{"formula": "As2I8Pb", "sg": "P-1", "xc": "r²SCAN+rVV10", "avg. Bader charge (Pb) [e]": 0.98, "avg. Bader charge (As) [e]": 0.60, "avg. Bader charge (I) [e]": -0.27}